Calculations on an O atom (bonded to C; one of 2 alike) of intact adsorbed CoCp(CO)2 on bare Ge(100), with buckled dimers (p(2×2)) (coverage 0.78 per nm²) with PBEsol ΔSCF on r2SCAN+rVV10 geometries (remark: its lab check passed, but had no case like this; less sure, as electrons probably drifted into a level that the hole pulls down) yield an O 1s binding energy (referenced to the vacuum level of the adsorbate-free surface, calibrated to one measured line) of 538.62 eV. Calculations on oxygen adatom on the (100) surface of iridium with rev-vdW-DF2 (remark: this method missed its lab check) yield a reaction energy of formation from gaseous H2O and gaseous H2 of 0.31 eV. With r2SCAN+rVV10, we obtain for GaN(0001), with NH2 on three in four of the top Ga atoms and NH3 on the rest, after adsorbing 1.9 HCl per nm² (1.05 nm² cell) (remark: a rebuilt layer, which a real surface needn't reach; the polar slab has an unscreened field) a number of back bonds broken in the simulation cell of 3. With DFT (PBEsol), we obtain for antipolar o-ZrO2 (Pbca) with Ce substituted at 12.5% of the cation sites (clamped to the polar phase's (001) plane at +2% biaxial strain, in its own lowest orientation, one quasi-random Zr28Ce4O64 cell) (remark: not checked against measurements) a shortest lattice parameter of the pseudocubic cell of 4.995 angstrom, an intermediate edge length of the pseudocubic cell of 5.204 angstrom and a long-axis lattice parameter of the pseudocubic cell of 5.395 angstrom. Calculations on the reaction O-H* + InCp → O-In* + CpH (first ligand exchange) on hydroxylated α-Al2O3(0001), with 15.3 bridging OH per nm² (1.37 nm² cell) with r2SCAN+rVV10 yield a vacuum-referenced highest occupied level of the unreacted slab of -5.57 eV, an E_LUMO − E_vac of the slab before reaction of -0.60 eV, a Δμ_⊥ per cell (TS minus unreacted surface, positive toward vacuum) of -0.54 e Å and a net charge on the reacting H atom from Hirshfeld population analysis of the transition state of 0.06 e. Calculations on Na on Nb's site in Nb4N3 (I4/mmm) (the lowest of the inequivalent sites, rich limits set by the pure elements or spontaneous vacancies, ignoring other compounds) with RPBE on r2SCAN geometries (remark: not checked against measurements) yield a solution energy of Na under Nb-rich conditions, relative to bulk Na of 1.41 eV and a solution energy of Na under N-rich conditions, relative to bulk Na of 0.04 eV. Calculations on an O atom (bonded to 1 In and 3 Zn; 3.33 Å from the defect) at interstitial H (charge -1; as a hydroxyl; nearest metals Zn at 2.4 Å, Zn at 2.5 Å, Zn at 2.6 Å, Zn at 2.8 Å and In at 3.3 Å) in amorphous oxide of In and Zn in the atomic ratio 1:1 with HSE06 on r2SCAN geometries (remark: such values missed their lab check; a learned potential made the glass; it may ionize in a larger cell; metals trap two of the electrons, and in HSE06 such forms are almost never as stable as charge +1) yield a C_Q(¹⁷O) of 3.16 MHz. With transition-state theory with Eckart tunneling on PW6B95-D3(BJ)//ωB97X-D3(BJ), we obtain for the gas-phase ligand exchange NiCl2 + SiH3N(CH3)2 → Ni(N(CH3)2)Cl + SiH3Cl (remark: not checked against measurements; the pair may be trapped as a complex) a log₁₀ of the second-order rate constant (cm³ molecule⁻¹ s⁻¹) in the infinite-pressure limit at 100 °C of -15.2, a log₁₀ of the second-order rate constant (cm³ molecule⁻¹ s⁻¹) in the infinite-pressure limit at 200 °C of -15.0, a log₁₀ of the second-order rate constant (cm³ molecule⁻¹ s⁻¹) in the infinite-pressure limit at 300 °C of -14.8 and a log₁₀ of the second-order rate constant (cm³ molecule⁻¹ s⁻¹) in the infinite-pressure limit at 400 °C of -14.7. With B3LYP-D4/C-PCM, we obtain for the first transition state in the aqueous cleavage of the Si-H bond of SiH2(GeH3)-H (a cluster model of SiGe) by OH⁻ with N(CH3)4⁺ (3 further explicit waters, etchant at 1 mol/L, its parts already together, associative path; at this point: Si-O forms) a Si-H bond distance (bond to the leaving group) of 1.480 angstrom, an imaginary frequency magnitude of 102 1/cm, a length of the forming Si–O bond of 2.426 angstrom and an angle between the incoming and leaving groups at the reaction center of 79 deg. Calculations on Er incorporated on the Si sublattice in zircon (ZrSiO4) with r2SCAN meta-GGA (remark: this charge state isn't settled) yield an Er–O nearest-neighbour bond length for charge -1 of 2.02 angstrom and an off-centre displacement of the Er atom at charge -1 of 0.59 angstrom. Calculations on the reaction O(surface) + 1/2 S2(g) → S(surface) + 1/2 O2(g) on initially bare rutile TiO2(110), after replacing 3.5 O per nm² by S (1.15 nm² cell) with rev-vdW-DF2//r2SCAN+rVV10 (remark: not checked against measurements; sensitive to the slab's thickness) yield a mean energy of reaction for building up this coverage from zero of 2.23 eV. With r2SCAN meta-GGA, we obtain for a Ga atom (bonded to 4 O; 3.27 Å from the defect) at an O vacancy holding one H (charge -1; as H on metal; the missing O was bonded to 3 In and 1 Ga; nearest metals In at 1.9 Å, Ga at 2.1 Å, In at 2.1 Å, In at 2.6 Å and In at 3.3 Å) in amorphous oxide of In and Ga in the atomic ratio 2:1 (remark: such values missed their lab check; a learned potential made the glass; the structure isn't a minimum in HSE06; it may ionize in a larger cell; metals trap two of the electrons, and in HSE06 such forms are almost never as stable as charge +1) a NQCC C_Q for Ga-71 of 15.5 MHz and an EFG asymmetry parameter η of 0.44.